1. cesium scandium plutonium sulfide (Cs3Sc2PuS6) (#12): r2SCAN+rVV10 unsigned on-site spin magnetic moment (Pu, w/ SOC) 4.51 Bohr magnetons
2. intermetallic UNi4Zn (#216): DFT (r2SCAN) unsigned on-site spin magnetic moment (U, w/ SOC) 1.16 Bohr magnetons, unsigned on-site spin magnetic moment (Ni, w/ SOC) 0.12 Bohr magnetons